{"compound": "cyclo[CCCH2CHCHCCH2CH]_ad + O_ad → cyclo[CCCH2CHCHCCHCH]_ad + OH_ad on the (111) surface of Rh", "method": "harmonic transition-state theory on rev-vdW-DF2", "remark": "this method missed its lab check on barriers", "log10 of the forward rate constant in s⁻¹ (200 °C, per site at unit coverages)": 2.4, "log10 of the forward rate constant in s⁻¹ (300 °C, per site at unit coverages)": 4.3, "log10 of the forward rate constant in s⁻¹ (400 °C, per site at unit coverages)": 5.7, "log10 of the backward rate constant in s⁻¹ (300 °C, per site at unit coverages)": 3.3}
{"compound": "HI_ads + O_ads -> OH_ads + I_ads on CoAl(110) (mixed Al/Co-terminated)", "method": "harmonic transition-state theory on r2SCAN+rVV10//rev-vdW-DF2", "remark": "the same calculation in rev-vdW-DF2 missed its lab check on barriers; no saddle was found on the path; the slab's lower magnetic state isn't used", "log10 of the forward rate constant in s⁻¹ (200 °C, per site at unit coverages)": 12.5, "log10 of the forward rate constant in s⁻¹ (300 °C, per site at unit coverages)": 12.7, "log10 of the forward rate constant in s⁻¹ (400 °C, per site at unit coverages)": 12.9, "log10 of the backward rate constant in s⁻¹ (300 °C, per site at unit coverages)": -2.3}
{"compound": "the reaction NO* → N* + O* on Mo(111)", "method": "harmonic transition-state theory on RPBE//rev-vdW-DF2", "log10 of the forward rate constant in s⁻¹ (200 °C)": 12.1, "log10 of the forward rate constant in s⁻¹ (300 °C)": 12.3, "log10 of the forward rate constant in s⁻¹ (400 °C)": 12.4, "log10 of the backward rate constant in s⁻¹ (300 °C, per site at unit coverages)": -9.5}
{"compound": "SiIN(CH3)2(ads) → SiN(CH3)2(ads) + I(ads) on Si-terminated tetragonal WSi2(112)", "method": "harmonic transition-state theory on optB88-vdW//rev-vdW-DF2", "remark": "the same calculation in rev-vdW-DF2 missed its lab check on barriers", "log10 of the forward rate constant in s⁻¹ (200 °C)": 11.2, "log10 of the forward rate constant in s⁻¹ (300 °C)": 11.4, "log10 of the forward rate constant in s⁻¹ (400 °C)": 11.5, "log10 of the backward rate constant in s⁻¹ (300 °C, per site at unit coverages)": 9.3}
{"compound": "the reaction Ti(CH3CH(CH3)O)2* → Ti(CH3CH(CH3)O)* + CH3CH(CH3)O* on Al-terminated γ-TiAl(110)", "method": "harmonic transition-state theory on optB88-vdW//rev-vdW-DF2", "remark": "the same calculation in rev-vdW-DF2 missed its lab check on barriers", "log10 of the forward rate constant in s⁻¹ (200 °C)": -0.5, "log10 of the forward rate constant in s⁻¹ (300 °C)": 1.9, "log10 of the forward rate constant in s⁻¹ (400 °C)": 3.6, "log10 of the backward rate constant in s⁻¹ (300 °C, per site at unit coverages)": 8.8}
{"compound": "CH2OH(a) → HCHO(a) + H(a) on NiSi(111)-Ni/Si", "method": "harmonic transition-state theory on rev-vdW-DF2", "remark": "this method missed its lab check on barriers", "log10 of the forward rate constant in s⁻¹ (200 °C)": 10.7, "log10 of the forward rate constant in s⁻¹ (300 °C)": 11.1, "log10 of the forward rate constant in s⁻¹ (400 °C)": 11.3, "log10 of the backward rate constant in s⁻¹ (300 °C, per site at unit coverages)": 1.4}
{"compound": "surface reaction RuF5* + B* ⟶ RuF4* + BF* on the Ru(0001) slab", "method": "harmonic transition-state theory on r2SCAN+rVV10//rev-vdW-DF2", "remark": "the same calculation in rev-vdW-DF2 missed its lab check on barriers; further bonds break past the saddle", "log10 of the forward rate constant in s⁻¹ (200 °C, per site at unit coverages)": 4.4, "log10 of the forward rate constant in s⁻¹ (300 °C, per site at unit coverages)": 5.8, "log10 of the forward rate constant in s⁻¹ (400 °C, per site at unit coverages)": 6.8, "log10 of the backward rate constant in s⁻¹ (300 °C, per site at unit coverages)": -8.9}
{"compound": "the reaction (CH3)3CNH* → (CH3)3CN* + H* on Si-terminated tetragonal MoSi2(112)", "method": "harmonic transition-state theory on RPBE//rev-vdW-DF2", "log10 of the forward rate constant in s⁻¹ (200 °C)": -5.7, "log10 of the forward rate constant in s⁻¹ (300 °C)": -2.5, "log10 of the forward rate constant in s⁻¹ (400 °C)": -0.3, "log10 of the backward rate constant in s⁻¹ (300 °C, per site at unit coverages)": -0.3}
{"compound": "surface reaction Mo(NH3)(CO)5(ads) → Mo(NH3)(CO)4(ads) + CO(ads) on Mo/N-terminated β-Mo2N(001)", "method": "harmonic transition-state theory on rev-vdW-DF2", "remark": "this method missed its lab check on barriers; an earlier saddle may be higher; the saddle is mainly another motion than the bond's breaking", "log10 of the forward rate constant in s⁻¹ (200 °C)": 7.9, "log10 of the forward rate constant in s⁻¹ (300 °C)": 8.8, "log10 of the forward rate constant in s⁻¹ (400 °C)": 9.4, "log10 of the backward rate constant in s⁻¹ (300 °C, per site at unit coverages)": -1.7}
{"compound": "the reaction SiClCH3* → CH3* + SiCl* on Ru/Si-terminated CsCl-type RuSi(110)", "method": "harmonic transition-state theory on rev-vdW-DF2", "remark": "this method missed its lab check on barriers", "log10 of the forward rate constant in s⁻¹ (200 °C)": 0.2, "log10 of the forward rate constant in s⁻¹ (300 °C)": 2.4, "log10 of the forward rate constant in s⁻¹ (400 °C)": 3.9, "log10 of the backward rate constant in s⁻¹ (300 °C, per site at unit coverages)": 8.3}
{"compound": "decomposition CH3O* → CH3* + O* over Ni-terminated δ-Ni2Si(100), indexed with b < a < c", "method": "harmonic transition-state theory on rev-vdW-DF2", "remark": "this method missed its lab check on barriers", "log10 of the forward rate constant in s⁻¹ (200 °C)": -0.9, "log10 of the forward rate constant in s⁻¹ (300 °C)": 1.6, "log10 of the forward rate constant in s⁻¹ (400 °C)": 3.3, "log10 of the backward rate constant in s⁻¹ (300 °C, per site at unit coverages)": -1.5}
{"compound": "AlH2(a) → AlH(a) + H(a) on RhAl(110)-Al/Rh", "method": "harmonic transition-state theory on r2SCAN+rVV10//rev-vdW-DF2", "remark": "the same calculation in rev-vdW-DF2 missed its lab check on barriers", "log10 of the forward rate constant in s⁻¹ (200 °C)": 13.0, "log10 of the forward rate constant in s⁻¹ (300 °C)": 13.0, "log10 of the forward rate constant in s⁻¹ (400 °C)": 13.1, "log10 of the backward rate constant in s⁻¹ (300 °C, per site at unit coverages)": 12.7}
{"compound": "surface reaction SiFN(CH3)2* → SiN(CH3)2* + F* on the Si-terminated MnP-type RhSi(011) surface (axes b < a < c)", "method": "harmonic transition-state theory on r2SCAN+rVV10//rev-vdW-DF2", "remark": "the same calculation in rev-vdW-DF2 missed its lab check on barriers", "log10 of the forward rate constant in s⁻¹ (200 °C)": 3.7, "log10 of the forward rate constant in s⁻¹ (300 °C)": 5.5, "log10 of the forward rate constant in s⁻¹ (400 °C)": 6.8, "log10 of the backward rate constant in s⁻¹ (300 °C, per site at unit coverages)": 9.4}
{"compound": "reaction of adsorbed EtCp with adsorbed O to form cyclo[C(CHCH3)CHCHCHCH]* and OH* on the Ir(211) surface", "method": "harmonic transition-state theory on r2SCAN+rVV10//rev-vdW-DF2", "remark": "the same calculation in rev-vdW-DF2 missed its lab check on barriers", "log10 of the forward rate constant in s⁻¹ (200 °C, per site at unit coverages)": -4.3, "log10 of the forward rate constant in s⁻¹ (300 °C, per site at unit coverages)": -1.3, "log10 of the forward rate constant in s⁻¹ (400 °C, per site at unit coverages)": 0.8, "log10 of the backward rate constant in s⁻¹ (300 °C, per site at unit coverages)": -4.5}
{"compound": "reaction Ru(tmm)(CO)2* → Ru(CO)2* + tmm* on Al-terminated RuAl(100)", "system": "tmm: trimethylenemethane", "method": "harmonic transition-state theory on rev-vdW-DF2", "remark": "this method missed its lab check on barriers; a bond is so stretched that an adsorbate may be little more than its pieces", "log10 of the forward rate constant in s⁻¹ (200 °C)": 9.8, "log10 of the forward rate constant in s⁻¹ (300 °C)": 10.4, "log10 of the forward rate constant in s⁻¹ (400 °C)": 10.9}
{"compound": "the reaction Ta(N(CH3)2)4(NH2)* + H* → Ta(N(CH3)2)3(NH2)* + HN(CH3)2* on N-terminated ε-TaN(10-11)", "method": "harmonic transition-state theory on r2SCAN+rVV10//rev-vdW-DF2", "remark": "the same calculation in rev-vdW-DF2 missed its lab check on barriers; a much lower path may exist", "log10 of the forward rate constant in s⁻¹ (200 °C, per site at unit coverages)": -19.0, "log10 of the forward rate constant in s⁻¹ (300 °C, per site at unit coverages)": -13.4, "log10 of the forward rate constant in s⁻¹ (400 °C, per site at unit coverages)": -9.4, "log10 of the backward rate constant in s⁻¹ (300 °C, per site at unit coverages)": -24.6}
{"compound": "reaction Ti(N(CH3)2)2(NH)Cl2* → Ti(N(CH3)2)2(HCl)NCl* on N/Ti-terminated TiN(100)", "method": "harmonic transition-state theory on optB88-vdW//rev-vdW-DF2", "remark": "the same calculation in rev-vdW-DF2 missed its lab check on barriers", "log10 of the forward rate constant in s⁻¹ (200 °C)": -5.3, "log10 of the forward rate constant in s⁻¹ (300 °C)": -2.0, "log10 of the forward rate constant in s⁻¹ (400 °C)": 0.4, "log10 of the backward rate constant in s⁻¹ (300 °C)": 12.0}
{"compound": "reaction Mo((CH3)3CN)2(N(CH3)2)* → Mo((CH3)3CN)2* + N(CH3)2* on Si-terminated Mo3Si(110)", "method": "harmonic transition-state theory on r2SCAN+rVV10//rev-vdW-DF2", "remark": "the same calculation in rev-vdW-DF2 missed its lab check on barriers", "log10 of the forward rate constant in s⁻¹ (200 °C)": 7.6, "log10 of the forward rate constant in s⁻¹ (300 °C)": 8.5, "log10 of the forward rate constant in s⁻¹ (400 °C)": 9.1, "log10 of the backward rate constant in s⁻¹ (300 °C, per site at unit coverages)": 3.6}
{"compound": "W(CH3)5* dissociation into W(CH3)4* and CH3* on W(110)", "method": "harmonic transition-state theory on RPBE//rev-vdW-DF2", "remark": "no saddle, as the path falls straight to the products", "log10 of the forward rate constant in s⁻¹ (200 °C)": 13.0, "log10 of the forward rate constant in s⁻¹ (300 °C)": 13.0, "log10 of the forward rate constant in s⁻¹ (400 °C)": 13.0, "log10 of the backward rate constant in s⁻¹ (300 °C, per site at unit coverages)": 6.1}
{"compound": "the reaction cyclo[CH2CH2CHCHCH]* → CpH* + H* on Pt(111)", "method": "harmonic transition-state theory on optB88-vdW//rev-vdW-DF2", "remark": "the same calculation in rev-vdW-DF2 missed its lab check on barriers", "log10 of the forward rate constant in s⁻¹ (200 °C)": 5.8, "log10 of the forward rate constant in s⁻¹ (300 °C)": 7.0, "log10 of the forward rate constant in s⁻¹ (400 °C)": 7.9, "log10 of the backward rate constant in s⁻¹ (300 °C, per site at unit coverages)": 5.2}
{"compound": "dissociation of adsorbed SiClI2 into adsorbed SiClI and I on Si/Ti-terminated C54 TiSi2(131) (a < b < c setting)", "method": "harmonic transition-state theory on RPBE//rev-vdW-DF2", "log10 of the forward rate constant in s⁻¹ (200 °C)": 12.0, "log10 of the forward rate constant in s⁻¹ (300 °C)": 12.1, "log10 of the forward rate constant in s⁻¹ (400 °C)": 12.1, "log10 of the backward rate constant in s⁻¹ (300 °C, per site at unit coverages)": 2.6}
{"compound": "the reaction CH3CN* → CH2CN* + H* on Ni(111)", "method": "harmonic transition-state theory on optB88-vdW//rev-vdW-DF2", "remark": "the same calculation in rev-vdW-DF2 missed its lab check on barriers", "log10 of the forward rate constant in s⁻¹ (200 °C)": 3.5, "log10 of the forward rate constant in s⁻¹ (300 °C)": 5.1, "log10 of the forward rate constant in s⁻¹ (400 °C)": 6.3, "log10 of the backward rate constant in s⁻¹ (300 °C, per site at unit coverages)": 7.6, "log10 of the reaction probability per collision from the gas (300 °C)": -0.1}
{"compound": "Si(CH3)3* fragmentation step giving Si(CH3)2* + CH3* on a θ-CuAl2(001) slab terminated by Al", "method": "harmonic transition-state theory on optB88-vdW//rev-vdW-DF2", "remark": "the same calculation in rev-vdW-DF2 missed its lab check on barriers", "log10 of the forward rate constant in s⁻¹ (200 °C)": 2.3, "log10 of the forward rate constant in s⁻¹ (300 °C)": 4.1, "log10 of the forward rate constant in s⁻¹ (400 °C)": 5.4, "log10 of the backward rate constant in s⁻¹ (300 °C, per site at unit coverages)": 2.6}
{"compound": "Si3H8* dissociation to SiH3SiH2* + SiH3* on TaSi2(10-12)-Si", "method": "harmonic transition-state theory on RPBE//rev-vdW-DF2", "remark": "the barrier may be too low, as DFT didn't follow the whole path; it probably has a faster way to split; an earlier saddle may be higher", "log10 of the forward rate constant in s⁻¹ (200 °C)": 10.1, "log10 of the forward rate constant in s⁻¹ (300 °C)": 10.4, "log10 of the forward rate constant in s⁻¹ (400 °C)": 10.6, "log10 of the backward rate constant in s⁻¹ (300 °C, per site at unit coverages)": 3.0, "log10 of the reaction probability per collision from the gas (300 °C)": -7.4}
{"compound": "the reaction CH3CCHCCH3* → CH3CCHCCH2* + H* on Al/Ir-terminated IrAl(110)", "method": "harmonic transition-state theory on r2SCAN+rVV10//rev-vdW-DF2", "remark": "the same calculation in rev-vdW-DF2 missed its lab check on barriers", "log10 of the forward rate constant in s⁻¹ (200 °C)": 1.6, "log10 of the forward rate constant in s⁻¹ (300 °C)": 3.5, "log10 of the forward rate constant in s⁻¹ (400 °C)": 4.8, "log10 of the backward rate constant in s⁻¹ (300 °C, per site at unit coverages)": 4.8}
{"compound": "reaction Co(iPr-dad)2* → Co(CH3CH(CH3)NCHCNCH(CH3)CH3)(iPr-dad)* + H* on Co/Si-terminated CoSi(100)", "system": "iPr-dad: 1,4-diisopropyl-1,4-diazabutadiene", "method": "harmonic transition-state theory on rev-vdW-DF2", "remark": "this method missed its lab check on barriers; an adsorbed state has a lower form, perhaps behind a barrier", "log10 of the forward rate constant in s⁻¹ (200 °C)": 7.6, "log10 of the forward rate constant in s⁻¹ (300 °C)": 8.9, "log10 of the forward rate constant in s⁻¹ (400 °C)": 9.9}